Simulation summary

We ran one-shot HSE06 on r2SCAN+rVV10 orbitals and geometries on the 5-cation-layer free-standing (11-20) slab of hexagonal wurtzite GaN (P63mc) (bare surfaces) (remark: not checked against measurements; the k-mesh can miss a band edge) and found that its mean electron affinity χ of the two faces, referenced to the bulk conduction band minimum is 3.59 eV.

When a Zr atom (bonded to 4 Cl, and to 2 N of the surface) of intact adsorbed ZrCl4 on Si(100)-(2×1):H,NH2 with one of each on every dimer and all NH2 along the same edge of the row (at a coverage of 0.85/nm²) is calculated with PBEsol ΔSCF on r2SCAN+rVV10 geometries (remark: not checked against measurements; less sure, as electrons probably drifted into a level that the hole pulls down; less sure for a transition metal in a compound), the Zr 3d5/2 BE shift from Zr with 4 bonded Cl neighbors in ZrCl4 vapor is -3.12 eV.

We ran r2SCAN ΔSCF on a Zn atom (with a share of the trapped electrons; neighbours O at 1.92 and 1.95 Å; nearest metal Ga at 2.45 Å; 1.55 Å from the defect) at an O vacancy (charge 0; the missing O was bonded to 1 In, 1 Ga and 1 Zn; nearest metals Zn at 1.5 Å, Ga at 1.7 Å, In at 2.1 Å, Ga at 2.9 Å and Zn at 3.5 Å) in a-InGaZnO (In:Ga:Zn = 2:1:1) (remark: not checked against measurements; a learned potential made the glass) and found that its Zn 2p XPS binding energy shift vs. the mean over Zn atoms in the defect-free film is 0.50 eV.

We ran r2SCAN+rVV10 on the reaction HfCp2Cl2 → C10H9Cl2Hf* + H* (by C-H scission; HfCp2Cl2 = dichlorobis(cyclopentadienyl)hafnium) at a full inhibitor layer of bis(dimethylamino)dimethylsilane (bound by SiMe2(NMe2)2 → SiC6H17N2* + ½ H2; 1.9 per nm²) on clean (0001) facet of Ru (lateral cell area: 1.57 nm²) (remark: not checked against measurements; the inhibitors move aside, over an unknown barrier) and found that its energy change of reaction from isolated reactants to adsorbed products is -0.10 eV.

We ran r2SCAN meta-GGA on an In atom (bonded to 5 O and 1 H; to 5 O without the defect; 2.18 Å from the defect) at interstitial H (charge -1; as H on metal; nearest metals In at 1.9 Å, In at 2.0 Å, In at 2.2 Å, Zn at 2.9 Å and In at 3.5 Å) in a-InGaZnO (In:Ga:Zn = 5:1:6) (remark: not checked against measurements; a learned potential made the glass; usually not the lowest form at this charge; includes a lasting rearrangement of the glass; without the cell's charged background, about 0.2 eV higher per unit of positive charge; with the core hole its sign may differ) and found that its initial-state contribution to the In 1s binding energy shift from the average over In atoms in the defect-free film is 0.34 eV and its initial-state contribution to the In 1s binding energy shift, referenced to the same atom with no defect present is 0.44 eV.

We ran HSE06 hybrid DFT on a Ni_i center in cuprite Cu2O (Δμi = 0 for all elements, relative to the elemental phases) (remark: a lower state may be missing; a hybrid suits this metal reservoir poorly; not checked against measurements) and found that its defect formation energy E^f for a mid-gap Fermi level is 2.31 eV, its energetically most favorable charge state, Fermi level halfway between VBM and CBM is 1 e, its formation energy at the VBM for charge state +1 is 1.30 eV and its formation energy at the VBM for charge state 0 is 2.36 eV.

When the gas-phase reaction Nb2Br10 → 2 NbBr5 is calculated with ωB97M(2)//PBE0-D3(BJ) (remark: not checked against measurements), the ΔH_diss at 298 K is 70.4 kJ mol⁻¹.

When a free-standing (001) film of 6 cation layers cut from tetragonal (P42/nmc) ZrO2 (indexed on a 3.6 × 3.6 × 5.2 Å cell, with 4 H2O taken up on each face per 26 Å² cell) is calculated with r2SCAN+rVV10 (remark: not checked against measurements), the E(parent bulk) − E(monoclinic P21/c bulk) is 60.9 meV per cation.

We ran r2SCAN meta-GGA on the Σ3 (771)/(113)[1-10] asymmetric tilt grain boundary in fcc Al (remark: this method missed its lab check) and found that its γGB is 0.326 J m-2 and its area-normalised excess volume is 0.18 angstrom.

When the gas-phase ion-pair formation e⁻ + GaH2(OEt) → GaH(OEt)⁺ + H⁻ + e⁻ is calculated with PBE0-D3(BJ)//ωB97X-D3(BJ) (remark: not checked against measurements), the Eth (thermochemical, 0 K) is 9.56 eV.

We ran optB88-vdW//rev-vdW-DF2 on the reaction CH3CH2I* → C2H5* + I* on Mo(110) (remark: the same calculation in rev-vdW-DF2 missed its lab check) and found that its forward activation barrier from the adsorbed reactant is 0.26 eV and its energy of the activated complex relative to the reactant in the gas phase is -1.15 eV.

When one H2O molecule in non-crystalline SiC hydrogenated to 42 at.% H (cell formula Si40C44H60) (one supercell's bottleneck, ring window of 9 Si + 9 C atoms, centered 1.53 Å from the nearest atom of the guest-free host, minimum contact distance d(H–H) = 1.79 Å) is calculated with r2SCAN+rVV10 (remark: not checked against measurements; the glass is a bond-switching model), the energy barrier for permeation from the gas phase to the highest saddle point on the most favourable path through the glass is 0.95 eV, the diffusion activation energy ED (maximum along the most favourable pathway through the glass, measured from the most stable site) is 1.43 eV and the ZPE correction to the activation energy of permeation is 0.11 eV.

When the gas-phase reaction HfI4 + Si(OH)(OSiH3)3 → Hf(OSi(OSiH3)3)I3 + HI (second reactant: a molecular model of a lone silanol; surface modeled: silica) is calculated with ωB97X-D3(BJ), the change in entropy from reactants to products at 298 K and 1 bar is -43.4 J/(mol K) and the ΔZPVE from reactants to products is -10.6 kJ mol⁻¹.

When the reaction Mo(N(CH3)2)4(g) + 4 SiH2I2(g) → MoSi2(s) + 2 SiI4(g) + 4 CH3NCH2(g) + 6 H2(g) is calculated with ωB97M-V with measured sublimation enthalpies and rev-vdW-DF2's formation energy of the solid (remark: this method missed its lab check), the reaction enthalpy ΔH at T = 298 K is 0.29 eV.

When Si-C bond breaking in the Si(OH)2F-CH2SiH3 model cluster for SiC or SiCO (etch species: HF2⁻, solvent: water) (with 3 extra explicit water molecules and 1 M etchant, via an associative route other than the lowest route identified) is calculated with ωB97M-V/SMD//B3LYP-D4 (remark: this method missed its lab check), the activation free energy at 25 °C (largest rise from the reactants or any earlier minimum) is 139.1 kJ mol⁻¹.

When the aqueous-phase reaction between SiF2(CH2SiH3)2 and H2O forming SiH3(CH3) and SiF2(OH)(CH2SiH3) (un-ionized molecules at 1 M in pure water, without explicit solvation) is calculated with ωB97M-V/SMD//B3LYP-D4 (remark: checked against only a few measurements), the reaction free energy at 25 °C is -94.1 kJ mol⁻¹ and the electronic reaction energy is -81.1 kJ mol⁻¹.

We ran B2GP-PLYP-D3(BJ)//ωB97X-D3(BJ) on the fragmentation of an isolated Ge(SH)3 molecule into Ge(SH)2⁻ and SH upon electron attachment (remark: not checked against measurements) and found that its Eth (thermochemical, 0 K) is 0.46 eV.

We ran r2SCAN+rVV10//rev-vdW-DF2 on CCHCHCHCCHCH2CO adsorbed on the Rh(211) surface (remark: the same calculation in rev-vdW-DF2 missed its lab check; the slab's lower magnetic state isn't used) and found that its formation energy E_f with respect to gaseous CH4, H2O and H2 is 7.66 eV.

We ran ωB97M-V without VV10//ωB97X-D3(BJ) on gaseous As(SH)3 (name: tris(sulfanyl)arsine) (remark: not checked against measurements) and found that its static isotropic electronic polarizability α_iso is 14.8 Å^3.

We ran RPBE on diffusion of the Al vacancy in bulk L12 Al3Sc (remark: not checked against measurements) and found that its migration energy barrier is 0.91 eV.

We ran CCSD(T)//ωB97X-D3(BJ) on dissociative electron capture by gaseous TaHF to give TaH + F⁻ (remark: not checked against measurements; includes a large, rough spin-orbit shift; a ground state's spin is unsure) and found that its Eth (thermochemical, 0 K) is 2.95 eV.

When N on O's site next to interstitial H in wurtzite ZnO in P63mc (charge +1, spin 1/2, about Cs symmetry, nucleus: Zn with 3 O at 1.89 to 1.91 Å, 1 H at 2.17 Å and 1 N at 2.30 Å, 2.3 Å from the atom with the most spin) is calculated with r2SCAN on HSE06 geometries, the ⁶⁷Zn quadrupolar coupling constant CQ is 52.6 MHz and the net unpaired spin inside the atomic Voronoi polyhedron is 0.037 electrons.

We ran LAK on r2SCAN geometries on a hydroxyl's O at interstitial H (charge -1; with two electrons trapped on metals) in a-InGaO (In:Ga = 1:1) (remark: such values missed their lab check; a learned potential made the glass; some sites may ionize in a larger cell; some sites aren't minima in HSE06; most sites include a lasting rearrangement of the glass; most sites are probably less stable than at charge +1) and found that its unsigned ¹⁷O QCC (C_Q), avg. of 16 sites is 5.33 MHz, its lowest absolute value of C_Q(¹⁷O) across 16 sites is 3.64 MHz, its largest absolute ¹⁷O NQCC (C_Q) of 16 oxygen sites is 7.11 MHz, its site-to-site variation in the absolute ¹⁷O quadrupole coupling constant C_Q (1σ, 16 sites) is 0.86 MHz, its 3-site mean of the magnitude of C_Q = eQV_zz/h for O-17 bound to 2 In and 1 Ga is 4.71 MHz and its size of the quadrupole coupling C_Q of ¹⁷O (mean over the 4 sites where it's bonded to 3 In) is 5.81 MHz.

When As migration in bulk fcc Cu is calculated with GGA-PBEsol (remark: the same calculation in r2SCAN missed its lab check), the relative energy of substitutional As, referenced to the most stable As state there is 0.00 eV and the ΔE(As_Cu–V_Cu) vs. the lowest-energy As configuration there is 0.96 eV.

We ran r2SCAN meta-GGA on Ga-P co-doped m-HfO2 (P21/c), 9.38 cat% Ga and 9.38 cat% P (cell and ions relaxed to zero stress, single Hf26Ga3P3O64 SQS cell) and found that its orientationally averaged static dielectric constant, clamped cell is 17.5, its minimum principal value of the static relative permittivity tensor at fixed strain is 14.9, its intermediate principal static dielectric constant at constant strain is 16.6 and its largest principal low-frequency dielectric constant, clamped (fixed strain) is 21.0.

When the transition state of the gas-phase protolysis WH2Cp2 + CH3OH → WH(CH3O)Cp2 + H2 (singlet path) is calculated with ωB97X-D3(BJ), the d(H–H) of the forming bond is 0.99 angstrom and the Mayer bond order (MBO) of the H–H bond being formed is 0.56.

We ran r2SCAN meta-GGA on the (22-41)[1-100] symmetric tilt grain boundary in AlB2-type TiB2 and found that its closest B-B approach is 1.69 angstrom, its shortest B–Ti interatomic distance is 2.22 angstrom and its closest Ti-Ti approach is 2.69 angstrom.

We ran PBE0-D3(BJ)/SMD//B3LYP-D4 on the oxidation by aqueous Br2 of the Si–Si bond in silicon modeled as a SiH2(SiH3)–SiH3 cluster (concerted oxidation with 3 additional explicit waters, etchant concentration 1 mol L⁻¹) (remark: this method missed its lab check; the change with temperature is unreliable; a lower path may exist) and found that its log10 of the reaction rate per bond in 1/s from the Eyring equation at 80 °C with 1 M etchant is 2.4.

We ran B3LYP-D4/C-PCM on the intermediate in the aqueous cleavage of the Si-H bond of Si(SiH3)F2-H (a cluster model of silicon) by OH⁻ (3 further explicit waters, etchant at 1 mol/L, associative path; at this point: adduct) and found that its length of the Si–H bond to the leaving group is 1.486 angstrom, its new Si–O bond length is 1.701 angstrom and its angle of the new bond relative to the bond to the leaving group is 118 °.

When ZrO2 in the polar orthorhombic Pca2_1 structure doped with Si at 3.12% of cation sites and containing uncompensated O vacancies at 3.12% of O sites (cell and ions relaxed to zero stress, single Zr31SiO62 SQS cell) is calculated with HSE06 hybrid DFT (remark: not checked against measurements), the BH is 194 GPa and the Hill shear modulus, GH is 96 GPa.

When a free-standing (001) film of 4 cation layers cut from polar orthorhombic (Pca21) Hf0.5Zr0.5O2 (polar axis c, Hf and Zr in alternate planes, with 2 H2O taken up on each face and 1 × (H⁺ taken off on the positive face and H⁺ added on the negative face) per 26 Å² cell) is calculated with r2SCAN+rVV10 (remark: not checked against measurements; sensitive to the arrangement of H; the k-mesh can miss a band edge), the ionisation potential at the positive polar surface is 6.02 eV, the ionization potential of the negatively polarized surface is 5.60 eV, the electron affinity (EA) on the face with positive polarisation charge is 1.42 eV, the electron affinity χ of the negatively poled surface is 1.00 eV and the calculated band-gap energy (counting any surface states) is 4.60 eV.

We ran ωB97X-D3(BJ) on gaseous i-C3F7CN⁺ (doublet, much stretched, cation of: heptafluoroisobutyronitrile) (remark: DFT may falsely share the charge between the ion's pieces) and found that its maximum Hirshfeld atomic spin population for F is 0.11, its min. Hirshfeld spin on one C atom is -0.02, its maximum Hirshfeld atomic spin population for C is 0.29 and its Hirshfeld spin density on N is 0.22.